Simulation summary

[rev-vdW-DF2] CHCHC adsorbed on Pt(111): shortest C–Pt bond length between adsorbate and surface = 1.96 Å, intra-adsorbate C–C bond length = 1.43 Å, d_max(C-H) within the adsorbate = 1.10 Å